Calculated properties

Q: What does r²SCAN give for cubic RbPbF3?
A: The average electron effective mass is 0.68 m_e.

Task: estimate the r2SCAN+rVV10 result for AuAsO4 (Cc, no. 9).
Answer: average electron effective mass 2.00 m_e

Task: estimate the r2SCAN+rVV10 result for Tl3NbSe3S (R3m).
Answer: average electron effective mass 1.40 m_e

Q: What does r²SCAN give for GeNb2O6 (R3m, no. 160)?
A: The average electron effective mass is 3.50 m_e.

Q: What does r²SCAN give for LaAcFeN3 (P21/m, no. 11)?
A: The average electron effective mass is 1.10 m_e.

Task: estimate the r2SCAN+U result for Ca2CoSi2O7 (P-421m).
Answer: average electron effective mass 0.50 m_e

Task: estimate the r²SCAN result for Li2AlH5 (Cmcm, no. 63).
Answer: average electron effective mass 0.58 m_e

Task: estimate the r2SCAN+rVV10 result for Tl3ScSb2Se6 (C2/m, no. 12).
Answer: average electron effective mass 0.27 m_e

Q: What does r2SCAN+rVV10 give for ordered SrI1.5Br0.5 (C2/m, no. 12)?
A: The average electron effective mass is 0.86 m_e.

Task: estimate the r2SCAN+rVV10 result for Sm(HSeO3)(SeO3)·2H2O (P212121).
Answer: average electron effective mass 3.60 m_e

Q: What does r2SCAN+U give for FrMnF3 (Pm-3m, no. 221)?
A: The average electron effective mass is 0.40 m_e.

Q: What does r2SCAN+U+rVV10 give for Cs2NaVBr6 (Fm-3m, no. 225)?
A: The average electron effective mass is 9.10 m_e.

Q: What does r²SCAN give for InGeIrO6 (P-31c, no. 163)?
A: The average electron effective mass is 1.30 m_e.

Task: estimate the r²SCAN result for Ba2PaN3 (C2/m).
Answer: average electron effective mass 1.00 m_e

Task: estimate the r²SCAN result for Sr2CeTa2N6 (I4/mmm).
Answer: average electron effective mass 3.10 m_e

Task: estimate the r2SCAN+rVV10 result for Cs2SrI2Cl2 (I4/mmm, no. 139).
Answer: average electron effective mass 0.36 m_e

Task: estimate the r²SCAN result for AgCd2PaO6 (C2/m).
Answer: average electron effective mass 4.80 m_e

Q: What does r2SCAN+rVV10 give for C7H16B9N (Cc)?
A: The average electron effective mass is 14.00 m_e.

Q: What does r2SCAN+U give for Mn3Ta2O8 (I41/a, no. 88)?
A: The average electron effective mass is 17.00 m_e.

Q: What does r²SCAN give for Li3OsH7 (Cm, no. 8)?
A: The average electron effective mass is 1.60 m_e.

Task: estimate the r2SCAN+rVV10 result for TlHgUCl6 (P-31c, no. 163).
Answer: average electron effective mass 38.00 m_e

Task: estimate the r2SCAN+rVV10 result for Rb2NaBiCl6 (P21/c).
Answer: average electron effective mass 0.99 m_e

Task: estimate the r2SCAN+rVV10 result for K2CaZrSe4 (P2/m, no. 10).
Answer: average electron effective mass 0.65 m_e

Q: What does r²SCAN give for CdHf(BO3)2 (R-3)?
A: The average electron effective mass is 0.60 m_e.

Task: estimate the r2SCAN+rVV10 result for PtTi3S8 (R-3m, no. 166).
Answer: average electron effective mass 0.52 m_e

Task: estimate the r2SCAN+rVV10 result for Rb2TaBr5Cl (I4mm, no. 107).
Answer: average electron effective mass 1.60 m_e

Task: estimate the r2SCAN+U+rVV10 result for K3Mn2Br3Cl4 (Immm, no. 71).
Answer: average electron effective mass 0.85 m_e

Q: What does r2SCAN+rVV10 give for Na2Pb3NpSe6 (C2/m, no. 12)?
A: The average electron effective mass is 6.10 m_e.

Task: estimate the r2SCAN+rVV10 result for NO2F (P21/c, no. 14).
Answer: average electron effective mass 5.20 m_e

Task: estimate the r2SCAN+rVV10 result for CuAsBrCl6 (P1, no. 1).
Answer: average electron effective mass 8.70 m_e

Q: What does r2SCAN+U give for Li2SrUCl8 (Cmmm, no. 65)?
A: The average electron effective mass is 8.50 m_e.

Q: What does r²SCAN give for Mg3PN (P4/mbm, no. 127)?
A: The average electron effective mass is 0.33 m_e.